Simulation summary

Compound & System & Functional & Remark & Substrate workfunction (WF) before SAM deposition [eV] \\
\hline
Al(111) (clean surface) & ordered monolayer of the amine C18H39N (R-NH2 → RNH2*, R = octadecyl), 4.15 molecules per nm², 2 per cell & rev-vdW-DF2 & not checked against measurements & 4.25 \\
Ag(111) (clean surface) & ordered monolayer of the thiol C11H25NS (R-SH → RS* + ½ H2, R = 11-aminoundecyl), 3.97 molecules per nm², 2 per cell & optB88-vdW on rev-vdW-DF2 geometries & not checked against measurements; noisy by about 0.05 eV & 4.81 \\
Rh(111) (clean surface) & ordered monolayer of the carboxylic acid C13H10O2 (R-COOH → RCOO* + ½ H2, R = biphenyl-4-yl), 4.02 molecules per nm², 2 per cell & optB88-vdW on rev-vdW-DF2 geometries & not checked against measurements; noisy by about 0.05 eV & 5.45 \\
Ir(111) (clean surface) & ordered monolayer of the carboxylic acid C8H8O2 (R-COOH → RCOO* + ½ H2, R = benzyl), 4.49 molecules per nm², 2 per cell & BEEF-vdW on rev-vdW-DF2 geometries & not checked against measurements & 5.72 \\
Au(111) (clean surface) & ordered monolayer of the amine C8H19N (R-NH2 → RNH2*, R = octyl), 5.49 molecules per nm², 2 per cell & optB88-vdW on rev-vdW-DF2 geometries & not checked against measurements; noisy by about 0.05 eV; without the herringbone reconstruction & 5.49 \\